{"formula": "NiRhP(100) surface", "sg": "No. 129", "case": "terminated by NiRhP over NiRhP", "xc": "r²SCAN", "outer atoms move out from slab middle (Ni) [Å]": 0.01, "outer atoms move out from slab middle (Rh) [Å]": -0.23, "outer atoms move out from slab middle (P) [Å]": -0.07}
{"formula": "Ag2ZnSiO4(110) surface", "sg": "No. 82", "case": "terminated by half a plane of AgZn over O", "xc": "r²SCAN", "outer atoms move out from slab middle (Ag) [Å]": -0.68, "outer atoms move out from slab middle (Zn) [Å]": -1.11}
{"formula": "Ca3ZnO4", "sg": "P4/mmm", "case": "(111) surface, ending in half a plane of CaO over CaO and ZnO", "xc": "r²SCAN", "outer atoms move out from slab middle (Ca) [Å]": 0.07, "outer atoms move out from slab middle (O) [Å]": 0.06}
{"formula": "CdSiN2(101) surface", "sg": "No. 122", "case": "terminated by half a plane of N over Cd", "xc": "r²SCAN", "outer atoms move out from slab middle (N) [Å]": 0.06}
{"formula": "L10 MgIn(100) surface", "case": "terminated by half a plane of Mg over In", "xc": "r²SCAN", "outer atoms move out from slab middle (Mg) [Å]": -0.22}
{"formula": "La2InBi5(110) surface", "sg": "No. 65", "case": "terminated by half a plane of InBi over Bi", "xc": "r2SCAN+rVV10", "outer atoms move out from slab middle (In) [Å]": -0.40, "outer atoms move out from slab middle (Bi) [Å]": -0.13}
{"formula": "LaCuO2(10-11) surface", "sg": "No. 194", "case": "terminated by half a plane of La over O", "xc": "r²SCAN", "outer atoms move out from slab middle (La) [Å]": -0.23}
{"formula": "HfSe2S(100) surface", "sg": "No. 11", "case": "terminated by Se over Hf", "xc": "r2SCAN+rVV10", "outer atoms move out from slab middle (Se) [Å]": 0.05}